Formula & Symmetry & System & Theory & Remark & Result \\
\hline
wurtzite GaN & P63mc & Ge on Ga's site next to Li on Ga's site, charge -1, atom: Ge with 4 N at 1.82 to 1.90 Å, part of the defect & HSE06 ΔSCF on r²SCAN geometries & such values missed their lab check & core-level Ge 2p binding-energy shift (relative to Ge on Ga's site at charge +1) -0.99 eV \\
Ge(001)–GeO$_2$ interface & - & Ge atom (bonded to 1 O at 1.80 Å and 2 Ge at 2.59 to 2.62 Å; 0.0 Å from the defect's centre; 0.3 Å into the Ge from the interface) at a Ge dangling bond (backed by two Ge and one O) (charge -1; 0.3 Å into the Ge from the interface) in a stack & PBEsol ΔSCF on HSE06 geometries & atoms' shifts narrowly missed their lab check; one small model of the interface & core-level Ge 2p binding-energy shift (relative to the same atom without the defect) -0.85 eV; initial-state part of the Ge 2p shift (relative to the same atom without the defect) -0.79 eV; final-state (screening) part of the Ge 2p shift (relative to the same atom without the defect) -0.06 eV \\
diamond-cubic germanium & Fd$\bar{3}$m, #227 & Sb–Ga complex (Sb$_{Ge}$–Ga$_{Ge}$), at the measured lattice, charge 0, atom: Ge with 1 Ga at 2.41 Å and 3 Ge at 2.44 Å, 2.4 Å from the defect & PBEsol ΔSCF on r²SCAN geometries & such values missed their lab check; one k-point can split like atoms by about 0.3 eV & core-level Ge 2p binding-energy shift (relative to the perfect crystal) -0.26 eV \\